Calculated properties

Crystal; Symmetry; System; Theory; Electron work function [eV]
(100) ThPt2Al2 surface; P4/nmm, #129; -; DFT (r2SCAN); 4.06
(11-2) ZrNb5C4 surface; C2/m, #12; -; DFT (LDA); 4.10
(10-11) Nd2InTe surface; R-3m, #166; -; DFT (r2SCAN); 2.98
La3B2N4; Immm; (101) surface; DFT (r2SCAN); 2.41
(011) LiTa5Ru6 surface; Immm, #71; -; DFT (r2SCAN); 3.72
(001) Hf3Co2Zn3 surface; Cmcm, #63; -; DFT (r2SCAN); 4.28
(103) CaMgAl surface; Imma, #74; -; DFT (r2SCAN); 3.32
(110) UFe4Al8 surface; I4/mmm, #139; -; DFT (r2SCAN); 4.58